When SrBeI4 (Pnma) is calculated with r2SCAN+rVV10, the crystal density is 4.41 g/cc, the formation energy with respect to competing phases is 46 meV per atom and the cohesive energy per atom is 3.17 eV/atom.
We ran r2SCAN+rVV10 on Sr2HfTe4 (Pbam) and found that its crystal density is 5.92 g/cc, its formation energy with respect to competing phases is 86 meV per atom and its cohesive energy per atom is 4.44 eV/atom.
When TaNbSiTe4 (P21/c) is calculated with r2SCAN+rVV10, the crystal density is 7.47 g/cc, the formation energy with respect to competing phases is -1 meV per atom and the cohesive energy per atom is 4.79 eV/atom.
When PrTaO4 (praseodymium orthotantalate) (C2/c) is calculated with HSE06, the crystal density is 7.91 g/cc and the formation energy with respect to competing phases is -58 meV per atom.
When Ca3Cu2Zn2Sb4 (P-3m1) is calculated with r²SCAN, the crystal density is 5.37 g/cc, the formation energy with respect to competing phases is -2 meV per atom and the cohesive energy per atom is 3.16 eV/atom.
We ran r²SCAN on Pb6TiO8 (P21/c) and found that its crystal density is 8.01 g/cc and its cohesive energy per atom is 4.58 eV/atom.
When VRu3 (Pm-3m) is calculated with PBEsol, the crystal density is 11.09 g/cc, the formation energy with respect to competing phases is 75 meV per atom and the N(EF) is 1.12 per eV per atom.
When Lu5CN4 (I4/mmm) is calculated with r²SCAN, the crystal density is 11.59 g/cc, the formation energy with respect to competing phases is 70 meV per atom, the cohesive energy per atom is 6.53 eV/atom and the N(EF) is 0.28 per eV per atom.
We ran r2SCANh on LaDyTi2O5S2 (I4mm) and found that its crystal density is 5.31 g/cc.
When Zr3O4 (Amm2) is calculated with PBEsol, the crystal density is 6.93 g/cc and the formation energy with respect to competing phases is 81 meV per atom.
We ran r²SCAN on Be3N2 (Ia-3) and found that its crystal density is 2.74 g/cc, its formation energy with respect to competing phases is -1212 meV per atom and its cohesive energy per atom is 5.41 eV/atom. Experimentally, it has a density of 2.71 g/cm³ (cubic).
When SnP (tin monophosphide) (R3m) is calculated with r²SCAN, the crystal density is 4.48 g/cc, the formation energy with respect to competing phases is 78 meV per atom and the cohesive energy per atom is 3.28 eV/atom. Measurements on SnP (GeP type, tetragonal, I4mm) find a density of 5.68 g/cm³ (high-pressure phase quenched to ambient, powder X-ray diffraction).